Computed values

Within r2SCAN ΔSCF on r2SCAN+rVV10 geometries, an O atom (in C3H8O3V; bonded to C and V) of the adsorbed product of the step O-VO(OiPr)2* + H2O → O-VO(OH)(OiPr)* + iPrOH (earlier: VO(OiPr)3 binds at O-H and loses OiPr as iPrOH) on OH-terminated α-cristobalite SiO$_{2}$(101) bearing 4.9 single Si–OH groups per square nanometer (surface coverage 0.61 nm⁻²) (remark: its lab check passed, but had no case like this; the product may have lower forms) is found to have an O 1s core ionization energy (relative to the vacuum level of the surface with no adsorbate, calibrated using one experimental peak) of 537.52 eV, an E$_{B}$(O 1s) − E$_{B}$(substrate O 1s) of -0.46 eV, an initial-state contribution to the substrate-referenced oxygen 1s binding-energy shift of 0.58 eV and a final-state relaxation term in BE(O 1s) − BE(substrate O 1s) of -1.04 eV.
The 11 non-hydroxyl O atoms (those within 4 Å of the defect) at interstitial H (charge +1; as a hydroxyl; nearest metals Ga at 2.4 Å, In at 2.6 Å, Zn at 2.7 Å, Ga at 2.9 Å and Zn at 3.4 Å) in low-density amorphous InGaZnO$_{4}$ (5.24 g/cm³) was studied in DFT (r2SCAN) (remark: not checked against measurements; a learned potential made the glass; without the cell's charged background, about 0.2 eV higher per unit of positive charge), where its average defect-induced change in the initial-state O 1s binding energy of the same atoms equals 0.16 eV.